First-principles data

1. ordered Sc0.5Ga0.5N (R-3m): HSE03 theoretical band gap Eg 2.4 eV
2. BeBrCl (Pbam), uniaxially strained by -1% along [001]: LDA hole effective mass (harmonic mean over directions) 2.237 m0
3. cubic BP, [111] axis strained by +3%, remaining dimensions unchanged: GFN1-xTB (tight binding) strain energy 11.97 meV/atom, uniaxial stress (tension positive) 10.37 GPa
4. intermetallic TiNbRu4Al2 (P4/mmm): PET-OMAD-S (machine-learned potential) softest optical mode frequency at q = 0 (negative if unstable) 154.5 cm⁻¹
5. PbSi3C3Sn (P3m1), +4.5% shear strain between [1-100] and [0001]: r2SCAN+rVV10 DOS within ~0.2 eV of EF 0.183 states/eV per atom
6. ordered Mg0.5Cd0.5In2Te4 (F-43m): PET-OMAD-S (machine-learned potential) polycrystalline longitudinal elastic wave velocity vl 3.135 km s⁻¹, transverse elastic wave velocity in the polycrystal 1.410 km s⁻¹, elastic Debye temperature θD 148.4 K
7. ordered Ge0.5Sn0.5O2 (F-43m): BLYP (remark: doubtful) hole effective mass (harmonic mean over directions) 2.662 m0
8. scandium fluoride ScF3 (R-3c): LDA theoretical band gap Eg 6.2 eV
9. HfZr2TiN4 (Pmm2), +1% uniaxial strain along [100]: PBE mean atomic volume 11 Å³ per atom
10. scandium indium aluminum nitride Sc3InAl2N6 (P3m1): PBEsol static εr 40
11. GeBi4Te7 (P-3m1), shear strain of +6.75% between the [1-100] and [0001] directions: LDA theoretical band gap Eg 0.2 eV [measured: unstrained GeBi4Te7 (P-3m1): band gap 0.22 eV (0 K)]
12. intermetallic MoAl2 (I41/amd): LDA DOS within ~0.4 eV of EF 0.796 states/eV per atom